First-principles data

When BiSZr₂ (R3m, #160) is calculated with DFT (r2SCAN), the mean Bader basin volume (Zr) is 15.7 Å³, the mean Bader basin volume (Bi) is 33.1 Å³ and the mean Bader basin volume (S) is 22.1 Å³.
When C₂InSZr₄ (P6̄m2, #187) is calculated with DFT (r2SCAN), the mean Bader basin volume (Zr) is 13.7 Å³, the mean Bader basin volume (In) is 29.6 Å³, the mean Bader basin volume (C) is 15.1 Å³ and the mean Bader basin volume (S) is 21.2 Å³.